formula  space group  case  functional  remark  E_f [eV per atom]
NaLi2Ag2F5  Imm2, orthorhombic  -  PBE  -  -2.02
RuNiGe2  Pmn21, orthorhombic  -  r²SCAN  -  -0.30
Li2PNO6  R32  -  PBE  -  -1.49
Hf2VSe6  C2/m, monoclinic  two-dimensional structure, 1L  PBE+D3(BJ)  -  -0.96
Ga2Al2P3N  I-42m, tetragonal  -  LDA  -  -0.57
Sr4Hf2ZrSnO12  P2/m, monoclinic  -  r²SCAN  doubtful: it includes the strain energy of another functional's geometry  -3.42
Sc2GeSiO7  Cm, monoclinic  -  TPSS  doubtful: it includes the strain energy of another functional's geometry  -2.93
Al2InGa3P6  Cm, monoclinic  -  PBE  doubtful: it includes the strain energy of another functional's geometry  -0.44
Cd2ZnTe3  P3m1, trigonal  -  PBE  -  -0.44
AuInSn2  P-6m2, hexagonal  -  WC  doubtful: it includes the strain energy of another functional's geometry  -0.04
GeBiSbTe4  R3m, rhombohedral  two-dimensional structure, 1L  LDA  doubtful: it includes the strain energy of another functional's geometry  -0.08
ordered Hf0.6Zr0.4N  Immm, orthorhombic  -  PET-OMAD-S (machine-learned potential)  -  -1.96